First-principles data

crystal  symmetry  system  theory  remark  result
Heusler InCo2Fe  -  -  DFT (PBEsol)  -  near-Fermi-level density of states (DOS, window half-width ≈ 0.4 eV) 0.599 states/eV per atom; spin polarization P close to the Fermi level -26.08 %; maximum spin magnetic moment on a single atom 2.840 Bohr magnetons
AlPSiS  -  sheet  GAM  doubtful  EA 4.02 eV
Pt2NiAgCu8 intermetallic  P2/m, no. 10  neutral Va_Cu center (site 3 of 5), 24-atom host supercell, chemical potentials taken from the elemental phases  PET-OMat-S (machine-learned potential)  -  E_form 1.39 eV
indium telluride (In2Te)  P-3m1, no. 164  I_Te center, substituted fraction x = 1/9  AM05  doubtful  near-Fermi-level density of states (DOS, window half-width ≈ 0.4 eV) 0.275 states/eV per atom
ordered Ba0.8Ca0.2Te  R-3m, no. 166  (11-20) face, film 7.2 angstroms in thickness  r2SCAN+SOC  doubtful: it includes the strain energy of another functional's geometry  E_surf 0.60 J/m^2
titanium disilicide (TiSi2)  C2/c, no. 15  Pd_Si center (12-fold site), substituted fraction x = 1/20  DFT (PBEsol)  -  near-Fermi-level density of states (DOS, window half-width ≈ 0.4 eV) 0.363 states/eV per atom
cadmium zinc sulfide (Cd2Zn5S7)  R3m, no. 160  neutral Va_Cd center (site 1 of 2), 42-atom host supercell, chemical potentials taken from the elemental phases  DFT-LDA  doubtful: it includes the strain energy of another functional's geometry  E_form 3.91 eV
Ba3In2Ge2  Immm  (100) surface, 8.9 Å film  r2SCAN meta-GGA  -  mean distance to the closest neighbouring atom 3.054 angstrom; film thickness measured between the outermost atomic centers 8.080 angstrom; separation of the closest pair of atoms 2.600 angstrom